DFT results

r2SCAN+rVV10 run on MgAu2S2 [I4/mmm] finished: ΔE_f = -0.44 eV per atom
r2SCAN run on Nb6Si [Pmmn], spin-paired calculation finished: ΔE_f = 0.00 eV per atom